{"formula": "L12 Rh3Nb", "case": "Nb-site Na, 25% Na", "xc": "GGA-PBEsol", "density of states N(E) averaged over approximately E_F ± 0.4 eV [states/eV per atom]": 0.857}
{"formula": "monoclinic Sn2TaHfS8", "sg": "C2/m", "xc": "rVV10", "density of states N(E) averaged over approximately E_F ± 0.4 eV [states/eV per atom]": 0.259}
{"formula": "monoclinic Bi4Ba3Li4", "sg": "C2/m", "case": "Bi-site Sb (6-fold site), 1 in 12", "xc": "GGA-PBEsol", "density of states N(E) averaged over approximately E_F ± 0.4 eV [states/eV per atom]": 0.187}
{"formula": "SnVSe4", "case": "freestanding sheet", "xc": "rVV10", "density of states N(E) averaged over approximately E_F ± 0.4 eV [states/eV per atom]": 0.473, "spin polarization near the Fermi level [%]": 39.84, "maximum atom-resolved spin moment [μ_B]": 1.156}
{"formula": "tetragonal Bi2InCu2Se2O4", "sg": "I4/mmm", "xc": "r2SCAN+rVV10", "density of states N(E) averaged over approximately E_F ± 0.4 eV [states/eV per atom]": 0.232}
{"formula": "Mg4In5Ga", "sg": "P4/mmm", "xc": "MGGAC", "density of states N(E) averaged over approximately E_F ± 0.4 eV [states/eV per atom]": 0.362}
{"formula": "Ba2AuGa3Ge4", "sg": "P-4m2", "xc": "HSEsol", "density of states N(E) averaged over approximately E_F ± 0.4 eV [states/eV per atom]": 0.279}
{"formula": "rhombohedral TiTl2LiCl6", "sg": "R-3", "case": "neutral Li monovacancy, 40-atom cell", "xc": "GGA-PBEsol", "remark": "doubtful", "density of states N(E) averaged over approximately E_F ± 0.4 eV [states/eV per atom]": 0.406}
{"formula": "monoclinic Al5Cu7Ti", "sg": "C2", "xc": "LDA", "density of states N(E) averaged over approximately E_F ± 0.4 eV [states/eV per atom]": 0.376}
{"formula": "trigonal Ni2Fe", "sg": "P-3m1", "xc": "r²SCAN", "density of states N(E) averaged over approximately E_F ± 0.4 eV [states/eV per atom]": 0.842, "spin polarization near the Fermi level [%]": -67.12, "maximum atom-resolved spin moment [μ_B]": 2.914}
{"formula": "monoclinic NbAuS3", "sg": "P2_1/m", "xc": "rVV10", "remark": "doubtful: the average over energy may be far from the value at the Fermi level itself, and can even change the other way", "density of states N(E) averaged over approximately E_F ± 0.4 eV [states/eV per atom]": 0.141}
{"formula": "tetragonal HgCs2F5", "sg": "P4/mmm", "case": "Hg-site Zn, 1 in 4", "xc": "GGA-PBEsol", "density of states N(E) averaged over approximately E_F ± 0.4 eV [states/eV per atom]": 0.452}
{"formula": "hexagonal Co6MgAsP3", "sg": "P-6m2", "case": "Co-site Mn (4-fold site), 1 in 18", "xc": "rev-vdW-DF2", "density of states N(E) averaged over approximately E_F ± 0.4 eV [states/eV per atom]": 0.660}
{"formula": "Heusler Co2MnSi", "sg": "Fm-3m", "case": "Mn-site Ca, 1 in 8", "xc": "HISS", "density of states N(E) averaged over approximately E_F ± 0.4 eV [states/eV per atom]": 0.424, "spin polarization near the Fermi level [%]": -32.80, "cell spin magnetic moment [μ_B]": 38.23, "maximum atom-resolved spin moment [μ_B]": 3.708}
{"formula": "hexagonal Nb4GeC2Sb", "sg": "P-6m2", "case": "neutral Nb monovacancy (site 1 of 2), 32-atom cell", "xc": "r2SCAN+SOC", "density of states N(E) averaged over approximately E_F ± 0.4 eV [states/eV per atom]": 0.420}
{"formula": "orthorhombic RuCr3V4", "sg": "Pmmm", "case": "neutral vanadium monovacancy (next to 4 Cr and 4 Ru), 32-atom cell", "xc": "GGA-PBEsol", "density of states N(E) averaged over approximately E_F ± 0.4 eV [states/eV per atom]": 0.845}
{"formula": "TaMo3Ge4Si4", "sg": "Pm", "case": "Ga substituting for Si (next to 3 Ge, 3 Mo, 2 Si and 1 Ta), 6.25% Ga", "xc": "HSE06", "density of states N(E) averaged over approximately E_F ± 0.4 eV [states/eV per atom]": 0.187}
{"formula": "orthorhombic BiRh4Sr2Sb3", "sg": "C222", "case": "Sb-site As (5-fold site), 1 in 9", "xc": "SG4", "density of states N(E) averaged over approximately E_F ± 0.4 eV [states/eV per atom]": 0.662}
{"formula": "tetragonal AgAuZr2", "sg": "I4/mmm", "case": "Ag-site Cd, 1 in 8", "xc": "r2SCAN+SOC", "density of states N(E) averaged over approximately E_F ± 0.4 eV [states/eV per atom]": 0.928}
{"formula": "Mg7In", "sg": "C2/m", "case": "neutral In vacancy, 32-atom cell", "xc": "mBEEF", "density of states N(E) averaged over approximately E_F ± 0.4 eV [states/eV per atom]": 0.427}
{"formula": "triclinic Ni2PtRuSi8", "sg": "P-1", "case": "neutral Ni monovacancy, 36-atom cell", "xc": "HSE06", "density of states N(E) averaged over approximately E_F ± 0.4 eV [states/eV per atom]": 0.207}
{"formula": "monoclinic Sn5Ge5Si2", "sg": "Pm", "case": "Ge-site Bi (next to 1 Ge and 3 Sn), 1 in 10", "xc": "LDA", "density of states N(E) averaged over approximately E_F ± 0.4 eV [states/eV per atom]": 0.174}
{"formula": "B2 IrAl", "sg": "Pm-3m", "xc": "HISS", "density of states N(E) averaged over approximately E_F ± 0.4 eV [states/eV per atom]": 0.148}
{"formula": "tetragonal Al2Cu2Ag", "sg": "P4/mbm", "xc": "vdW-DF2", "density of states N(E) averaged over approximately E_F ± 0.4 eV [states/eV per atom]": 0.268}